First-principles data

| formula | symmetry | system | method | remark | distance between the Nb-N neighbours that the load stretches most (at 6.5% compressive strain) [Å] | distance between the Nb-N neighbours that the load stretches most (at 7% compressive strain) [Å] | distance between the Nb-N neighbours that the load stretches most (at 8% compressive strain) [Å] |
|---|---|---|---|---|---|---|---|
| NbN | Fm$\bar{3}$m | compressive loading in the [110] direction, uniaxial stress state | r2SCAN | in r2SCAN the structure is unstable, or nearly so, even before it's strained | 2.203 | 2.198 | 2.191 |